Simulation summary

At the G0W0@ωB97X-D3(BJ)//ωB97X-D3(BJ) level, gaseous TaCl(NMe2) (name: chloro(dimethylamido)tantalum) (remark: not checked against measurements; a ground state's spin is unsure; spin-contaminated) shows a binding energy of occupied level 7, counted from the highest, with levels of like energy grouped of 13.0 eV, a binding energy of occupied level 8, counted from the highest, with levels of like energy grouped of 14.0 eV, a binding energy of occupied level 9, counted from the highest, with levels of like energy grouped of 14.7 eV, a binding energy of occupied level 10, counted from the highest, with levels of like energy grouped of 15.9 eV, a binding energy of occupied level 11, counted from the highest, with levels of like energy grouped of 16.3 eV and a binding energy of occupied level 12, counted from the highest, with levels of like energy grouped of 16.6 eV.
At the G0W0@ωB97X-D3(BJ)//ωB97X-D3(BJ) level, gaseous Mo(PhEt) (name: (ethylbenzene)molybdenum) (remark: not checked against measurements) shows a binding energy of occupied level 7, counted from the highest, with levels of like energy grouped of 11.9 eV, a binding energy of occupied level 8, counted from the highest, with levels of like energy grouped of 12.2 eV, a binding energy of occupied level 9, counted from the highest, with levels of like energy grouped of 12.9 eV, a binding energy of occupied level 10, counted from the highest, with levels of like energy grouped of 13.3 eV, a binding energy of occupied level 11, counted from the highest, with levels of like energy grouped of 13.9 eV and a binding energy of occupied level 12, counted from the highest, with levels of like energy grouped of 14.3 eV.